A (11-20) thin film of NNb (~9 Å thick, outermost Nb replaced by Ta) was studied in PBE, where its work function Φ equals 4.47 eV.

The (111) surface of VPt3 in Pm-3m (13.6 Å film) was studied in MEAM (force field), where its surface formation energy equals 2.05 J/m^2.

Within HSE06@PBE, the (11-20) surface of K2ClI in R-3m (6.8 Å film) is found to have a calculated band gap of 4.57 eV.

Phosphorus at the sulfur position (P_S) in K2S in Fm-3m (1 of 8 replaced) was studied in r2SCAN, where its lattice constant a equals 7.452 Å, its mean dopant–neighbour distance over the 8 closest atoms equals 3.295 Å and its ΔV_atom/V_atom equals 1.766 %.

Ga3O6Sc in R3 was studied in PBEsol, where its static k value equals 16.8.

Within r2SCAN, manganese at the zinc position (Mn_Zn) in CdO2Zn in Cm (11.1% Mn-doped, at a (10-10) biaxial strain of +3% (ordered structure's axes)) is found to have a calculated largest energy gap near the Fermi level of 0.284 eV and a calculated gap between the highest occupied and lowest unoccupied levels of 0.000 eV.

NaLiTa2O6 in R3 was studied in PBE, where its lattice constant a equals 5.398 Å and its c-axis lattice parameter equals 13.90 Å.

Within PBEsol, the (001) surface of alpha-CrO4Sr2 in I4/mmm (18.8 Å thin film) is found to have a magnetic moment of 0.28 μB/atom.

When Pd (fcc, Fm-3m) is measured, the mean surface energy is 2.1 J/m². Within MACE-MPA-0 (machine-learned potential), the (0001) surface of dhcp Pd in P6_3/mmc (11.3 Å thin film) is found to have a surface formation energy of 1.32 J/m^2.

The (010) surface of C2Hf3N3SiZr3 in Cm (15.0 Å thin film) was studied in r2SCAN (remark: doubtful: it includes the strain energy of another functional's geometry), where its surface formation energy equals 3.11 J/m^2.

The (110) surface of Si4TiV in F222 (4.1 Å thin film) was studied in PBE, where its surface formation energy equals 1.85 J/m^2.

Within PBEsol, In2Te5 in I4/m (remark: doubtful) is found to have a static k value of 24.6.

HfZr2TiO8 in I-42m was studied in HSEsol, where its calculated largest energy gap near the Fermi level equals 5.058 eV and its calculated gap between the highest occupied and lowest unoccupied levels equals 5.058 eV.

In experiments on Ge (Fd-3m), the surface energy is 1.06 J/m² ((111) face, near liquid nitrogen temperature). Within WC, the (111) surface of simple cubic Ge in Pm-3m (9.2 Å film) is found to have a surface formation energy of 0.99 J/m^2.

Within rVV10, aluminum at the silicon position (Al_Si) (site 2 of 2) in 6R-CaSi2 in R-3m (1 of 16 replaced) is found to have an electronic density of states near the Fermi level (within about 0.4 eV) of 0.205 states/eV per atom.

When AlN (P63mc) is measured, the ionisation energy is 9.5 eV (air-exposed epitaxial film, unchanged after sputter and anneal, synchrotron ARUPS). Within PBE, the (10-10) surface of wurtzite AlN in P63mc (5.4 Å film) is found to have a valence band maximum below the vacuum level of 5.67 eV.

An isolated sheet of HfSe4Ta in C2/m (2 ML) was studied in PBE+D3(BJ), where its electronic density of states near the Fermi level (within about 0.2 eV) equals 0.375 states/eV per atom.

The (100) surface of O4SiW in Cmmm (9.5 Å thin film) was studied in PBE, where its work function Φ equals 5.34 eV.

CGe2Si3 in P3m1 (at a (0001) biaxial strain of +2.25%, indices referred to the ordered structure's axes) was studied in r2SCAN, where its electronic density of states near the Fermi level (within about 0.4 eV) equals 0.093 states/eV per atom.

An isolated sheet of GeS4Sn in I4_1/a (1 monolayer) was studied in r2SCAN+D3(BJ) (remark: doubtful), where its reciprocal of the direction-averaged inverse hole effective mass equals 0.737 m₀.

Within SevenNet-l3i5 (machine-learned potential), a neutral O vacancy (site 2 of 2) in BaZrO3 in Cmmm (under +1.2% of biaxial strain in the (110) plane, 30-atom cell, from the pure elements) is found to have a defect formation energy of 6.42 eV.

Measurements on NiZr2 (I4/mcm) find a = 6.47, c = 5.24 Å (CuAl2 type, X-ray diffraction) and a density of 7.234 g/cm³ (single crystal, 293 K). Within PBEsol, NiZr2 in I4/mcm is found to have a lattice constant a of 6.423 Å, a c-axis lattice parameter of 5.144 Å, a calculated density of 7.546 g/cc, a nearest-neighbor distance averaged over all atoms of 2.675 Å and a minimum atomic pair distance r_min of 2.572 Å.

Within HSE06, IMgPZn in P3m1 is found to have a calculated direct band gap of 1.731 eV.

Within rev-vdW-DF2, the (10-10) surface of 2H-CSi (H-capped slab of thickness 8.0 Å) (remark: doubtful: it includes the strain energy of another functional's geometry) is found to have an excess energy per unit surface area vs. the bulk and free H2 molecules of 0.201 J/m^2.